Calculated properties

## Ca$_3$Cu$_{12}$FeSn$_{16}$O$_{48}$ (Cm, #8)
hybrid DFT (HSE06) results
calculated band gap: 2.63 eV

## Sr$_3$Mg$_2$In$_9$(012) surface (Immm, #71)
DFT (r2SCAN) results
surface energy: 0.59 J/m2

## Mn2FeGe3 (Cmmm), interstitial H
DFT (r2SCAN) results
binding energy of one added H atom: 0.10 eV
volume that one added H atom takes up: 0.4 Å³

## VNiGa (P4mm)
DFT (r2SCAN) results
density: 7.84 g/cm³
energy above competing phases: 95 meV/atom
cohesive energy: 4.31 eV/atom
states at Fermi level: 0.54 per eV per atom

## Cu$_2$ZnSiS$_4$ (Pc, #7)
hybrid DFT (HSE06) results
calculated least direct gap: 3.06 eV
experiment: Cu2ZnSiS4 (wurtz-stannite, Pmn21): smallest direct gap 3.48 eV (single crystal, E parallel to c, extrapolated to 0 K, piezoreflectance)

## Mn$_2$Ga$_2$Si (P$\bar{3}$m1, #164)
DFT (r2SCAN) results
calculated band gap: 0.00 eV

## Ho$_2$NBr$_2$ (R$\bar{3}$m, #166)
r2SCAN+rVV10 results
volume: 21.7 Å³/atom

## BaAu (Pnma)
DFT (r2SCAN) results
density: 8.29 g/cm³
energy above competing phases: -32 meV/atom
cohesive energy: 3.51 eV/atom
states at Fermi level: 0.63 per eV per atom

## Fe$_6$GaAl$_5$(110) surface (Cmmm, #65)
DFT (r2SCAN) results
surface energy: 2.12 J/m2

## GaZr$_4$Se$_8$ (R$\bar{3}$m, #166), neutral gallium vacancy defect (VGa), at the Ga-rich extreme
r2SCAN+rVV10 results
formation energy: -0.34 eV

## Fe$_3$Ga$_4$(20$\bar{1}$) surface (C2/m, #12)
RPBE results
adsorption energy of O by RPBE: -0.14 eV
adsorption energy of C by RPBE: 2.42 eV
adsorption energy of C less that of O by RPBE: 2.56 eV

## TiW$_3$(010) surface (Immm, #71)
DFT (r2SCAN) results
surface energy: 3.13 J/m2

## Ru₂PrB (Pnma)
DFT (r2SCAN) results
formation energy: -0.32 eV/atom

## Sc$_6$As$_2$S(21$\bar{3}$0) surface (P$\bar{6}$2m, #189)
DFT (r2SCAN) results
surface energy: 1.10 J/m2

## PrIrAl$_6$ (P4/mmm, #123)
DFT (r2SCAN) results
remark: 4f moments left out
net magnetic moment: 0.00 μB/atom

## Fe$_5$Ga$_2$Si(001) surface (P4/mmm, #123)
DFT (r2SCAN) results
work function: 4.37 eV

## Y$_2$Al$_3$Si(20$\bar{2}$5) surface (R$\bar{3}$m, #166)
DFT (r2SCAN) results
surface energy: 1.32 J/m2

## Ca$_{15}$SnGe$_{16}$O$_{48}$(021) surface (Cm, #8)
DFT (r2SCAN) results
surface energy: 1.28 J/m2

## Sc$_2$GeSe (R$\bar{3}$m, #166)
r2SCAN+rVV10 results
shear modulus: 52 GPa
Young's modulus: 128 GPa

## LiZn$_2$AlSe$_4$ (I$\bar{4}$2m, #121)
hybrid DFT (HSE06) results
calculated least direct gap: 3.10 eV
calculated band gap with spin-orbit coupling: 2.98 eV

## Pt$_2$InBi(11$\bar{2}$0) surface (P$\bar{6}$m2, #187)
DFT (r2SCAN) results
surface energy: 0.91 J/m2

## ordered Cd$_{0.25}$Zn$_{0.75}$O (P3m1, #156)
DFT (r2SCAN) results
bulk modulus: 134 GPa

## Ca$_4$Ti$_4$O$_{11}$ (P1, #1)
r2SCAN+U results
bulk modulus: 156 GPa

## Gd$_7$InMo$_{12}$O$_{48}$ (Cm, #8)
DFT (r2SCAN) results
remark: the magnetic order is undecided
largest atomic moment: 6.86 μB
magnetisation: 0.07 T
lead of parallel spins over the best other order: 0.0 meV per magnetic atom

## TiTa4W3 (Pmmm)
DFT (r2SCAN) results
bulk modulus: 228 GPa

## Mg$_3$TeO$_6$ (R$\bar{3}$, #148)
HSE06+D3 results
formation energy: -2.28 eV/atom

## orthorhombic Zr$_3$N$_4$, helium at an interstitial site (He$_{i}$)
DFT (r2SCAN) results
binding energy of one added He atom: -1.62 eV
volume that one added He atom takes up: 3.0 Å³
change of the cell's net moment with one He atom added: 0.00 μB

## In$_5$S$_7$ (C2/m, #12)
DFT (r2SCAN) results
bulk modulus: 44 GPa

## ZnNiGeO$_4$ (P4$_1$22, #91)
hybrid DFT (HSE06) results
volume: 10.2 Å³/atom

## Mg3BN3 (P63/mmc), interstitial Al
r2SCAN, against HSE06's band edges results
defect's deepest level, from the nearer band edge: 1.26 eV

## Pd$_{12}$Au$_3$Sb (Im$\bar{3}$m, #229)
DFT (r2SCAN) results
density: 13.20 g/cm³
energy above competing phases: -6 meV/atom
cohesive energy: 4.05 eV/atom
states at Fermi level: 0.87 per eV per atom

## Ag₂HgSnSeS₃ (Cm, #8)
hybrid DFT (HSE06) results
calculated least direct gap: 0.78 eV
calculated band gap with spin-orbit coupling: 0.77 eV